Computed values

Task: estimate the r2SCAN+rVV10 result for AuBi2As in #166.
Answer: DOS at the Fermi level (SOC included) 0.44 per eV per atom